DFT results

- orthorhombic YSbSe4 (Cmc2_1, orthorhombic), at p = 1.5 GPa: PBE electronic density of states near the Fermi level (within about 0.4 eV) 0.316 states/eV per atom
- orthorhombic Mg5SnO6 (Cmmm, orthorhombic), at p = 5 GPa: r2SCAN unit cell dimension a 4.425 Å, b 12.97 Å, c lattice constant 4.390 Å, ρ 4.433 g/cm3, mean distance to the closest neighbouring atom 2.087 Å, Sn-site bond length averaged over the 6 nearest neighbours 2.255 Å